rVV10 predicts that a two-dimensional crystal of orthorhombic PbInClI2 (Cmcm, no. 63) (2-layer stack) has an E_vac − E_VBM of 5.55 eV. GGA-PBEsol predicts that tetragonal NiHf4Ge (I422, no. 97) has a D(E) averaged from about 0.2 eV below to about 0.2 eV above E_F of 1.153 states/eV per atom, a Voigt–Reuss–Hill shear modulus of 33.11 GPa, an aggregate Young's modulus Y (VRH) of 91.96 GPa, a single-crystal elastic constant C11 of 190.3 GPa, a single-crystal elastic constant C12 of 114.3 GPa and a single-crystal elastic constant C13 of 125.8 GPa. MACE-MPA-0 (machine-learned potential) predicts that a neutral hafnium vacancy in monoclinic Mo4Hf2CN5 (C2, no. 5) (36-site supercell, all Δμ = 0 relative to the elemental phases) has an E_form of 3.24 eV. MS0 gives a neutral silver-on-bismuth antisite in tetragonal BiAgLa2 (P4/mmm, no. 123) (32-site supercell, all Δμ = 0 relative to the elemental phases) (remark: doubtful: it includes the strain energy of another functional's geometry) an E_form of 1.66 eV. HSE gives the (001) surface of NiTi (P21/m) (18.6 Å film) a work function Φ of 4.07 eV. r²SCAN gives mercury incorporated on the zinc sublattice in orthorhombic ZnK2Ge2O6 (C2221, no. 20) (site fraction 1/4) an a of 6.424 Å, a lattice constant b of 9.927 Å, a lattice constant c of 10.87 Å, a mean dopant–neighbour distance over the 4 closest atoms of 2.224 Å and a change in cell volume per atom of 2.404 %. HSE gives monoclinic Zn3NaKO4 (Cm, no. 8) a computed largest gap near E_F of 2.862 eV and a computed HOMO-LUMO gap of 2.862 eV. r²SCAN predicts that a neutral arsenic self-interstitial in orthorhombic Al2Ga3As3Sb2 (Imm2, no. 44) (30-site supercell) (remark: doubtful) has a total magnetization of the cell of 0.429 μ_B and a highest spin moment of any atom of 0.067 μ_B. r²SCAN+D3(BJ) predicts that bismuth incorporated on the selenium sublattice (site 3 of 7) in triclinic Mo3TiSe7Te (P1, no. 1) (site fraction 1/14) has an a of 3.370 Å, a lattice constant b of 5.868 Å, a lattice constant c of 13.54 Å, a mean dopant–neighbour distance over the 3 closest atoms of 2.880 Å and a change in cell volume per atom of 1.007 %. r²SCAN gives Mg substituting for Zn (site 2 of 3) in Y2AgZn4Al3 (C222) (1 in 12) an a of 5.885 Å, a lattice constant b of 5.911 Å, a lattice constant c of 10.85 Å, a mean dopant–neighbour distance over the 4 closest atoms of 2.656 Å and a change in cell volume per atom of 1.575 %. optPBE-vdW gives the (100) surface of Pb2Sn2S3Te (P-1) (20.7 Å film) (remark: doubtful: the cells may differ in a second way, such as a distortion that only some of them made, so their differences needn't come from the stated change) an E_vac − E_VBM of 4.67 eV. GGA-PBEsol gives tetragonal ZnPd2Ta(110) (P4/mmm, no. 123) (d_slab = 8.0 Å) a γ_surf of 2.20 J m⁻². TASK gives orthorhombic PdK2S2(010) (Cmc21, no. 36) (d_slab = 22.9 Å) an E_vac − E_VBM of 2.69 eV. r²SCAN predicts that bromine incorporated on the selenium sublattice in tetragonal InPd5Se (P4/mmm, no. 123) (site fraction 1/4) has an a of 4.048 Å, a lattice constant c of 7.170 Å, a mean dopant–neighbour distance over the 8 closest atoms of 2.659 Å and a change in cell volume per atom of 1.478 %. HSE predicts that La3Co2Ni4 (C2/m) has a D(E) averaged from about 0.2 eV below to about 0.2 eV above E_F of 0.337 states/eV per atom. HSE predicts that vanadium incorporated on the tellurium sublattice in rhombohedral tellurium trioxide (R-3c, no. 167) (site fraction 1/8) has a total magnetization of the cell of 1 μ_B and a highest spin moment of any atom of 0.158 μ_B.